DFT results

Within DFT (PBEsol), the (110) surface of zinc-blende AlAs [F-43m] (6.0 Å film) is found to have a valence band maximum below the vacuum level of 5.38 eV. As measured, AlAs (F-43m) has an ionisation energy of 6 eV.
Within HSE06@PBE, Li2LuCl5(100) surface [I4/m, no. 87] (4.0 Å thick layer) is found to have a valence band maximum below the vacuum level of 7.72 eV.
wurtzite AlSb(11-20) surface [P63mc, no. 186] (8.8 Å thick layer) was studied in DFT (PBE), where its valence band maximum below the vacuum level equals 5.05 eV. In experiments on AlSb (phase not stated), the ionisation energy is 5.22 eV (photothreshold).
Within RPBE, θ-Al2O3(100) surface (11.6 Å thick layer) is found to have a valence band maximum below the vacuum level of 6.79 eV.
The (010) surface of In2GaP3 [Imm2] (6.1 Å film) was studied in HSE06@PBE, where its valence band maximum below the vacuum level equals 5.45 eV.
Within PBE+D3, an atomically thin sheet of PbF4 [I4/mmm, no. 139] (1L) is found to have a valence band maximum below the vacuum level of 10.52 eV.
Within DFT (PBEsol), WZ InP(10-10) surface (14.5 Å thick layer) is found to have a valence band maximum below the vacuum level of 5.16 eV. In experiments on InP (F-43m), the ionisation energy is 5.85 eV.
Within PBE+D3(BJ), an atomically thin sheet of 4H-SnS2 [P63mc, no. 186] (1L) is found to have a valence band maximum below the vacuum level of 6.75 eV. Measurements on SnS2 (P-3m1) find an ionisation energy of 6.44 eV (single crystal, 300 K, slight surface contamination, possible band bending, XPS).
HfZrO4(100) surface [Pmmn, no. 59] (3.6 Å thick layer) was studied in HSE06@PBE, where its valence band maximum below the vacuum level equals 7.27 eV.
An atomically thin sheet of InGa2Al3Te6 was studied in r2SCAN meta-GGA (remark: doubtful), where its valence band maximum below the vacuum level equals 5.29 eV.
Within DFT (PBE), the (001) surface of rock-salt NaBr [Fm-3m] (6.0 Å film) is found to have a valence band maximum below the vacuum level of 6.54 eV.
zinc-blende SiGe(110) surface (H-terminated 4.0 Å slab) was studied in WC, where its valence band maximum below the vacuum level equals 5.02 eV.